When the (110) surface of NiCu (space group C2/m) (9.6 Å film) is calculated with DFT-PBE, the magnetic moment per atom is 0.2 Bohr magnetons per atom.